DFT results

According to transition-state theory on optB88-vdW//r2SCAN+rVV10, the reaction MoCl5 → MoCl4* + Cl* at a full inhibitor layer of phenylphosphonic acid (bound by PhPO3H2 → PC6H6O3* + ½ H2; 4.5 per nm²), less one molecule per cell, on bare TiN(100) (1.78 nm² cell, gas at 10 Pa) (remark: not checked against measurements; a product has no bond to the surface, and might desorb; each molecule is taken to wait as the bound ion; from a constrained structure, not a true saddle; the adsorbed precursor is ionized, so this holds only at about one per cell; the product can fall back, so it assumes a further step that takes 1 s; the top may be a constrained point on the way into the layer; with estimated vibrations) has a log10 of the net rate per site in s⁻¹ at 250 °C, for this reaction in the absence of competing ones of 1.0, a log10 of the net rate per site in s⁻¹ at 400 °C, for this reaction in the absence of competing ones of 0.3 and a log10 of the net rate per site in s⁻¹ at 550 °C, for this reaction in the absence of competing ones of -1.7.
According to rev-vdW-DF2//r2SCAN+rVV10, the reaction Co(C5H5)* + H2 → CoH(C5H5)* + H* (with that H on an atom that held the fragment) on cobaltocene-exposed amorphous HfO₂ (6.7 OH·nm⁻²) carrying O-Co(C₅H₅)* from reaction with O-H*, with CpH released (cell footprint 1.19 nm²) (remark: not checked against measurements; one patch of a glass that a learned potential made; the precursor's own reaction is doubtful; the reference surface relaxed to a lower form) has a surface reaction barrier starting from the adsorbed state of 0.71 eV, a transition-state energy relative to the separated reactants of 0.64 eV and an annealed-surface reaction energy, separated reactants to adsorbed products of 0.29 eV.
According to transition-state theory on rev-vdW-DF2//r2SCAN+rVV10, the reaction MoCl5 → MoCl5* (between the inhibitors) at a full inhibitor layer of butanethiol (bound by BuSH → C4H9S* + ½ H2; 5.6 per nm²), less one molecule per cell, on pristine Cu(110) (in-plane cell area 1.08 nm², pressure of the gas 10 Pa) (remark: not checked against measurements; from a constrained structure, not a true saddle; the adsorbed precursor is ionized, so this holds only at about one per cell; the inhibitors move aside, over an unknown barrier; the top may be a constrained point on the way into the layer; with estimated vibrations) has a log10 of the first-order rate constant for reaction of the adsorbed species, in s⁻¹, at 400 °C of 8.2.
According to r2SCAN+rVV10, the reaction C6H17N2Si* → CH2* + C5H15N2Si* at a full inhibitor layer of bis(dimethylamino)dimethylsilane (bound by SiMe2(NMe2)2 → SiC6H17N2* + ½ H2; 1.9 per nm²) on pristine Ru(0001) (cell footprint 1.57 nm²) has a dTS(Si–C) of the bond cleaved in the reaction of 1.95 Å, a lower limit on the imaginary-mode wavenumber at the TS of 112 cm^-1 and a ZPE correction to Ea of -0.07 eV.
At the transition-state theory on ωB97M-V//r2SCAN+rVV10 level, the reaction O-H* + Hf(NMe2)4 → O-Hf(NMe2)3* + HNMe2 (Hf(NMe2)4 = tetrakis(dimethylamido)hafnium) at a full inhibitor layer of (dimethylamino)dimethyl(octyl)silane (bound by SiMe2(nOct)(NMe2) + H* → SiC10H23* + C2H7N; 2.8 per nm²) on amorphous SiO2 with 4.1 OH per nm² (1.45 nm² cell, gas at 10 Pa) (remark: not checked against measurements; a higher saddle may lie on the way; an unconfirmed saddle; one patch of a glass that a learned potential made; the slab has a lower form; with estimated vibrations) shows an Arrhenius activation energy of the reaction from the adsorbed state at 250 °C of 2.45 eV, a log10 of the first-order rate constant for reaction of the adsorbed species, in s⁻¹, at 250 °C of -13.7 and a log10 of the reaction probability at 250 °C of -22.7.
According to transition-state theory on optB88-vdW//r2SCAN+rVV10, the reaction Hf(NMe2)4 → C8H23HfN4* + H* (by C-H scission; Hf(NMe2)4 = tetrakis(dimethylamido)hafnium) at a full inhibitor layer of imidazole (bound by imidazole → C3H3N2* + ½ H2; 6.1 per nm²) on pristine W(110) (in-plane cell area 1.48 nm², pressure of the gas 10 Pa) (remark: not checked against measurements; from a constrained structure, not a true saddle; the final products' energy is unknown; the inhibitors move aside, over an unknown barrier; with estimated vibrations) has a log10 of the net rate per site in s⁻¹ at 150 °C, for this reaction in the absence of competing ones of -33.8, a log10 of the net rate per site in s⁻¹ at 250 °C, for this reaction in the absence of competing ones of -28.7 and a log10 of the net rate per site in s⁻¹ at 350 °C, for this reaction in the absence of competing ones of -25.1.